First-principles data

When Cs2Al5F17 (space group Cmmm) is calculated with r²SCAN+rVV10, the E_form is -3.78 eV atom⁻¹.
When BeSiO3 (space group Ibam) is calculated with r2SCAN, the E_form is -2.94 eV atom⁻¹.
We ran r²SCAN+U on NbVBr6 (space group R-3) and found that its E_form is -1.03 eV atom⁻¹.
We ran r²SCAN+rVV10 on Cs2InBr5 (space group Cmcm) and found that its E_form is -1.58 eV atom⁻¹.
When zirconium(I) chloride (space group P-3m1) is calculated with LDA, the E_form is -1.46 eV atom⁻¹. Measurements on ZrCl (R-3m) find a formation enthalpy of -63 kcal/mol (single crystal, 298.15 K).
When Ta2O4TeI (space group Cm) is calculated with r2SCAN, the E_form is -2.19 eV atom⁻¹.
When sodium trivanadate (space group P2/c) is calculated with r²SCAN+U, the E_form is -2.32 eV atom⁻¹.
We ran r²SCAN+U on Co2F7 (space group Cmcm) and found that its E_form is -1.85 eV atom⁻¹.
When HoPd2Cu2In (space group P-4m2) is calculated with r2SCAN, the E_form is -0.52 eV atom⁻¹.
When KBS2O8 (space group P-4) is calculated with r2SCAN, the E_form is -1.71 eV atom⁻¹.
When NaInS2 (space group I-42d) is calculated with r2SCAN, the E_form is -1.07 eV atom⁻¹.
When RuOF3 (space group C2) is calculated with r2SCAN, the E_form is -1.70 eV atom⁻¹.
When WRhB3 (space group P63mc) is calculated with r2SCAN, the E_form is -0.23 eV atom⁻¹.
We ran HSEsol on dilithium telluride (space group P4/nmm) and found that its E_form is -1.12 eV atom⁻¹. Measurements on Li2Te (Fm-3m) find a formation enthalpy of -85 kcal/mol (298 K).
When beta-CeIr2Si2 is calculated with r2SCAN, the E_form is -1.13 eV atom⁻¹.
When InGe3Te (space group P-3m1) is calculated with r²SCAN+rVV10, the E_form is -0.14 eV atom⁻¹.
We ran r²SCAN+rVV10 on Ca2La2C (space group R-3m) and found that its E_form is -0.11 eV atom⁻¹.
When Na4Tl3FeO8 (space group C2/m) is calculated with r²SCAN+U, the E_form is -1.38 eV atom⁻¹.
We ran r2SCAN on Li2FeAlO4 (space group Pmn21) and found that its E_form is -2.40 eV atom⁻¹.
When As4OS5 (space group Cm) is calculated with r²SCAN+D4, the E_form is -0.22 eV atom⁻¹.
We ran r²SCAN+rVV10 on K2NaCoCl6 (space group R-3) and found that its E_form is -1.72 eV atom⁻¹.
We ran r2SCAN on W8Re3C6 (space group P-3m1) and found that its E_form is -0.01 eV atom⁻¹.
When Cs2CoSiO4 (space group Cmc21) is calculated with r²SCAN+U, the E_form is -2.26 eV atom⁻¹.
We ran PBE on PbPdF4 (space group I4/mcm) and found that its E_form is -1.79 eV atom⁻¹.